Simulation summary

formula & symmetry & theory & specific surface energy [J m-2] \\
\hline
Co$_8$Mn(110) surface & I4/mmm, No. 139 & r²SCAN & 2.33 \\
Dy$_5$Sb$_2$(001) surface & Cmcm, No. 63 & r²SCAN+rVV10 & 1.20 \\